## Ag substituting for Al at the Σ5 (310)[001] symmetric tilt grain boundary in θ-CuAl2, solute coverage of 1.1 nm⁻²
r2SCAN results
remark: not checked against measurements; may include another fault beside the boundary
segregation energy relative to the equivalent site in bulk CuAl₂ (negative if bound), most stable site: -0.49 eV